Computed values

| Compound | Symmetry | Theory | Remark | Energy of mixing from GeS and CdS in the R3m structure [meV/atom] |
|---|---|---|---|---|
| CdGeS2 | Pm | DFT (r2SCAN) | doubtful: it includes the strain energy of another functional's geometry | -12.14 |